Computed values

amorphous InGaZnO4, O atom (bonded to 1 In and 2 Ga; 2.45 Å from the defect) at an O vacancy with one H 3.4 Å away (charge -1; as H on metal; the missing O was bonded to 3 In and 1 Ga; the metals nearest to the vacant site are Ga at 1.5 Å, Zn at 1.9 Å, Ga at 2.2 Å, Zn at 3.2 Å and Ga at 3.3 Å) / HSE06 on r2SCAN geometries (remark: such values missed their lab check; a learned potential made the glass; metals trap two of the electrons, and in HSE06 such forms are almost never as stable as charge +1) / ¹⁷O QCC (C_Q): 6.52 MHz
non-crystalline In-Zn oxide of metal composition In:Zn = 2:1, O atom (neighbours In at 2.08 Å (which has 5 O), In at 2.09 Å (5 O), In at 2.13 Å (5 O); 2.63 Å from the defect) at an O vacancy holding one H (charge +1; as H on metal; the missing O was bonded to 3 In and 1 Zn; nearest metals In at 2.1 Å, In at 2.2 Å, In at 2.5 Å, Zn at 2.7 Å and In at 3.6 Å) / DFT (r2SCAN) (remark: such values missed their lab check; a learned potential made the glass; includes a lasting rearrangement of the glass) / ¹⁷O QCC (C_Q): 4.56 MHz / quadrupole asymmetry parameter η: 0.38
amorphous Ga-Zn oxide (Ga:Zn = 1:1), O atom (neighbours Ga at 1.89 Å (which has 4 O), Ga at 1.90 Å (4 O), Ga at 1.99 Å (4 O), Zn at 2.48 Å (4 O); 2.62 Å from the defect) at an O vacancy (charge +2; the missing O was bonded to 1 Ga and 3 Zn; nearest metals Ga at 2.2 Å, Zn at 2.7 Å, Zn at 2.8 Å, Zn at 2.8 Å and Zn at 3.1 Å) / HSE06 on r2SCAN geometries (remark: such values missed their lab check; a learned potential made the glass; includes a lasting rearrangement of the glass) / ¹⁷O QCC (C_Q): 3.20 MHz / quadrupole asymmetry parameter η: 0.35
amorphous In-Ga-Zn-O (In:Ga:Zn = 10:1:1), O atom (bonded to 3 In at 2.05 to 2.12 Å), defect-free, quenched sample 6 / LAK on r2SCAN geometries (remark: such values missed their lab check; a learned potential made the glass) / ¹⁷O QCC (C_Q): 4.08 MHz
non-crystalline In-Ga oxide of metal composition In:Ga = 2:1, O atom (bonded to 1 In and 3 Ga; to 1 In and 2 Ga without the defect; 3.05 Å from the defect) at interstitial H (charge -1; as a hydroxyl; nearest metals In at 2.4 Å, Ga at 2.4 Å, In at 2.6 Å, In at 2.6 Å and In at 3.1 Å) / LAK on r2SCAN geometries (remark: such values missed their lab check; a learned potential made the glass; metals trap two of the electrons, and in HSE06 such forms are almost never as stable as charge +1; includes a lasting rearrangement of the glass) / ¹⁷O QCC (C_Q): 3.91 MHz
amorphous In2O3, O atom (bonded to 4 In; 2.61 Å from the defect) at interstitial H (charge -1; as H on metal; nearest metals In at 2.1 Å, In at 2.2 Å, In at 2.4 Å, In at 2.5 Å and In at 3.2 Å) / LAK on r2SCAN geometries (remark: such values missed their lab check; a learned potential made the glass; usually not the lowest form at this charge; includes a lasting rearrangement of the glass) / ¹⁷O QCC (C_Q): -2.24 MHz
amorphous In-Ga-Zn-O (In:Ga:Zn = 2:1:1), O atom (bonded to 2 In, 1 Ga and 1 Zn; 2.79 Å from the defect) at an O vacancy with one H 3.7 Å away (charge -1; as H on metal; the missing O was bonded to 1 In, 1 Ga and 1 Zn; the metals nearest to the vacant site are In at 2.2 Å, In at 2.6 Å, Ga at 3.3 Å, Zn at 3.6 Å and Ga at 3.8 Å) / HSE06 on r2SCAN geometries (remark: such values missed their lab check; a learned potential made the glass; it may ionize in a larger cell; metals trap two of the electrons, and in HSE06 such forms are almost never as stable as charge +1; includes a lasting rearrangement of the glass) / ¹⁷O QCC (C_Q): -1.26 MHz
amorphous In-Zn oxide (In:Zn = 1:2), O atom (bonded to 1 In and 2 Zn; 3.87 Å from the defect) at interstitial H (charge +1; as a hydroxyl; nearest metals Zn at 2.4 Å, Zn at 2.5 Å, In at 2.7 Å, In at 2.7 Å and Zn at 3.0 Å) / DFT (r2SCAN) (remark: such values missed their lab check; a learned potential made the glass) / ¹⁷O QCC (C_Q): 4.09 MHz / quadrupole asymmetry parameter η: 0.41
amorphous In-Ga-Zn oxide (In:Ga:Zn = 1:2:1), O atom (neighbours Ga at 1.82 Å (which has 4 O), Ga at 1.86 Å (4 O), Zn at 2.05 Å (4 O); 2.8 Å from the defect) at an O vacancy with one H 3.3 Å away (charge -1; as H on metal; the missing O was bonded to 2 Ga and 1 Zn; the metals nearest to the vacant site are In at 1.5 Å, Ga at 1.8 Å, Zn at 2.1 Å, In at 3.2 Å and Ga at 3.3 Å) / LAK on r2SCAN geometries (remark: such values missed their lab check; a learned potential made the glass; metals trap two of the electrons, and in HSE06 such forms are almost never as stable as charge +1) / ¹⁷O QCC (C_Q): 5.70 MHz / quadrupole asymmetry parameter η: 0.22
glassy Ga2O3, O atom (bonded to 3 Ga; to 2 Ga without the defect; 3.76 Å from the defect) at an O vacancy (charge +2; the missing O was bonded to 3 Ga; nearest metals Ga at 1.9 Å, Ga at 2.4 Å, Ga at 2.7 Å, Ga at 3.0 Å and Ga at 3.2 Å) / HSE06 on r2SCAN geometries (remark: such values missed their lab check; a learned potential made the glass) / ¹⁷O QCC (C_Q): 6.26 MHz
amorphous In-Zn oxide (In:Zn = 1:5), O atom (bonded to 1 In and 3 Zn at 1.96 to 2.11 Å), defect-free, quenched sample 3 / r2SCAN with semicore states (remark: such values missed their lab check; a learned potential made the glass) / ¹⁷O QCC (C_Q): -2.66 MHz
non-crystalline In-Ga oxide of metal composition In:Ga = 3:1, O atom (bonded to 2 In and 1 Ga; 3.33 Å from the defect) at an O vacancy (charge 0; the missing O was bonded to 2 In and 2 Ga; nearest metals Ga at 1.7 Å, In at 2.3 Å, Ga at 2.4 Å, In at 2.5 Å and Ga at 3.5 Å) / LAK on r2SCAN geometries (remark: such values missed their lab check; a learned potential made the glass; the structure isn't a minimum in HSE06; it may ionize in a larger cell) / ¹⁷O QCC (C_Q): 5.91 MHz
amorphous In-Ga-Zn-O (In:Ga:Zn = 5:1:3), O atom (bonded to 2 In and 2 Zn; 3.37 Å from the defect) at interstitial H (charge +1; as a hydroxyl; nearest metals Ga at 2.5 Å, In at 2.6 Å, In at 2.6 Å, In at 2.9 Å and In at 3.1 Å) / DFT (r2SCAN) (remark: such values missed their lab check; a learned potential made the glass) / ¹⁷O QCC (C_Q): 2.50 MHz / quadrupole asymmetry parameter η: 0.10
amorphous In-Ga-Zn-O (In:Ga:Zn = 5:1:6), O atom (bonded to 1 In and 3 Zn; 3.21 Å from the defect) at an O vacancy holding one H (charge -1; as H on metal; the missing O was bonded to 1 In and 2 Zn; nearest metals Zn at 1.9 Å, Zn at 2.0 Å, In at 2.4 Å, In at 2.7 Å and Zn at 2.8 Å) / DFT (r2SCAN) (remark: such values missed their lab check; a learned potential made the glass; metals trap two of the electrons, and in HSE06 such forms are almost never as stable as charge +1; the sign means little, as η is near 1) / ¹⁷O QCC (C_Q): 1.41 MHz / quadrupole asymmetry parameter η: 0.98
amorphous Ga-Zn oxide (Ga:Zn = 5:1), O atom (bonded to 3 Ga and 1 Zn at 1.81 to 2.31 Å), defect-free, quenched sample 4 / LAK on r2SCAN geometries (remark: such values missed their lab check; a learned potential made the glass) / ¹⁷O QCC (C_Q): -3.36 MHz
non-crystalline In-Zn oxide of metal composition In:Zn = 1:3, O atom (of a hydroxyl; neighbours Zn at 2.06 Å (which has 4 O), Zn at 2.07 Å (4 O), Zn at 2.12 Å (4 O); H at 0.972 Å; 0.97 Å from the defect) at interstitial H (charge +1; as a hydroxyl; nearest metals Zn at 2.3 Å, Zn at 2.4 Å, Zn at 2.5 Å, Zn at 2.8 Å and In at 3.3 Å) / LAK on r2SCAN geometries (remark: such values missed their lab check; a learned potential made the glass; includes a lasting rearrangement of the glass) / ¹⁷O QCC (C_Q): -5.45 MHz / quadrupole asymmetry parameter η: 0.77